Calculated properties

When tetrakis(dimethylamido)hafnium adsorbed on a full inhibitor layer of butylphosphonic acid (bound by BuPO3H2 + OH* → PC4H10O3* + H2O; 3.4 per nm²), less one molecule per cell, on amorphous SiO2 with 4.1 OH per nm² (1.45 nm² cell) is calculated with transition-state theory on HSE06-D3(BJ)//r²SCAN+rVV10 (remark: not checked against measurements; one patch of a glass that a learned potential made; the slab has a lower form; with estimated vibrations), the activation energy for molecular desorption from the Arrhenius equation at 250 °C is 1.27 eV, the common logarithm of k_des in s⁻¹ for the molecularly adsorbed species leaving intact at 150 °C is 7.2, the common logarithm of k_des in s⁻¹ for the molecularly adsorbed species leaving intact at 250 °C is 10.1 and the common logarithm of k_des in s⁻¹ for the molecularly adsorbed species leaving intact at 350 °C is 12.0.